Calculated properties

Task: estimate the HSE result for a neutral S vacancy (next to 4 Cd) in Cd2ZnS2Se in Cm (24-atom cell, from the pure elements).
Answer: E_form 2.65 eV

Q: What does GGA-PBEsol give for the neutral point defect N_C in Nb4MoCN4 in P3m1, no. 156 (40-atom supercell, referenced to the pure elements)?
A: The E_form is -1.23 eV.

Task: estimate the SevenNet-0 (machine-learned potential) result for the neutral point defect v_Pt in half-Heusler YbPtSb (24-atom supercell, referenced to the pure elements).
Answer: E_form 1.27 eV

Q: What does HSE give for the neutral point defect La_Al in La2RhAl4Ge2 in C2/m, no. 12 (36-atom supercell, referenced to the pure elements) (remark: doubtful: it includes the strain energy of another functional's geometry)?
A: The E_form is 1.82 eV.

Task: estimate the SOGGA11 result for the neutral point defect v_Ge (site 6 of 8) in SnGe8Si3 in Pmm2, no. 25 (24-atom supercell, referenced to the pure elements).
Answer: E_form 1.07 eV

Q: What does GGA-PBEsol give for the neutral point defect Al_In in InGa2AlAs4 in I-4, no. 82 (32-atom supercell, referenced to the pure elements)?
A: The E_form is -0.44 eV.

Q: What does GGA-PBEsol give for the neutral point defect v_In (8-fold site) in Au4In2Sb in P21/m, no. 11 (28-atom supercell, referenced to the pure elements)?
A: The E_form is 1.24 eV.

Q: What does HSE give for the neutral point defect In_Cu (site 2 of 2) in Cu6Zn6In in C2/m, no. 12 (26-atom supercell, referenced to the pure elements) (remark: doubtful: it includes the strain energy of another functional's geometry)?
A: The E_form is 1.52 eV.

Q: What does HSE give for the neutral point defect v_Na in NaSrRu2O6 in Pmc21, no. 26 (40-atom supercell, referenced to the pure elements) (remark: doubtful: it includes the strain energy of another functional's geometry)?
A: The E_form is 3.52 eV.

Task: estimate the vdW-DF-cx result for the neutral point defect Co_Mo in Mo2CoNi in I4/mmm, no. 139 (32-atom supercell, referenced to the pure elements) (remark: doubtful: it includes the strain energy of another functional's geometry).
Answer: E_form 0.56 eV

Task: estimate the PET-OMAD-S (machine-learned potential) result for a neutral Ir interstitial in La7Ir3 in P63mc (40-atom cell, Ir-rich).
Answer: E_form -0.49 eV

Task: estimate the HSE result for the neutral point defect As_i in La4BiAsSe2 in P2/m, no. 10 (32-atom supercell, referenced to the pure elements) (remark: doubtful: it includes the strain energy of another functional's geometry).
Answer: E_form 1.75 eV

Q: What does r²SCAN+SOC give for the neutral point defect v_Hf (next to 3 N) in Hf8Ga2C3N3 in P-3m1, no. 164 (48-atom supercell, referenced to the pure elements) (remark: doubtful: it includes the strain energy of another functional's geometry)?
A: The E_form is 2.83 eV.

Q: What does PET-OMAD-S (machine-learned potential) give for the neutral point defect C_i in Ta6NbMo in Cmmm, no. 65 (32-atom supercell, referenced to the pure elements)?
A: The E_form is -1.14 eV.

Q: What does mBEEF give for the neutral point defect In_i in Cu2InAlO4 in Pmma, no. 51 (32-atom supercell, referenced to the pure elements) (remark: doubtful: it includes the strain energy of another functional's geometry)?
A: The E_form is 3.95 eV.

Task: estimate the TM result for a neutral P-on-In antisite (site 1 of 2) in In2GaP3 in Pmn21 (24-atom cell, from the pure elements) (remark: doubtful: it includes the strain energy of another functional's geometry).
Answer: E_form 2.28 eV

Task: estimate the LDA result for the neutral point defect I_Zn in ZnSbI in Cmcm, no. 63 (30-atom supercell, referenced to the pure elements) (remark: doubtful: it includes the strain energy of another functional's geometry).
Answer: E_form 1.26 eV

Q: What does GGA-PBEsol give for the neutral point defect H_i in Y3GeTe2 in P-3m1, no. 164 (24-atom supercell, referenced to the pure elements)?
A: The E_form is 0.07 eV.

Q: What does MS0 give for the neutral point defect v_Po in antifluorite potassium polonide (24-atom supercell, Po-rich conditions) (remark: doubtful: it includes the strain energy of another functional's geometry)?
A: The E_form is 3.14 eV.

Task: estimate the r²SCAN result for the neutral point defect v_La in La3Pd2Ag in R-3c, no. 167 (24-atom supercell, referenced to the pure elements).
Answer: E_form 2.44 eV

Q: What does GGA-PBEsol give for the neutral point defect v_Sb in a sheet of MgSb2F8 (33-atom supercell, referenced to the pure elements)?
A: The E_form is 5.90 eV.

Q: What does LDA give for the neutral point defect v_Ca in CaAg2Zn2 in I4/mmm, no. 139 (25-atom supercell, referenced to the pure elements) (remark: doubtful: it includes the strain energy of another functional's geometry)?
A: The E_form is 3.15 eV.

Q: What does LDA give for the neutral point defect v_Si (site 2 of 4) in Ge5Si4C in Imm2, no. 44 (50-atom supercell, referenced to the pure elements) (remark: doubtful: it includes the strain energy of another functional's geometry)?
A: The E_form is 2.82 eV.

Task: estimate the r²SCAN+D3(BJ) result for the neutral point defect Te_i in TeSe2 in C2, no. 5 (24-atom supercell, Te-rich conditions).
Answer: E_form 1.84 eV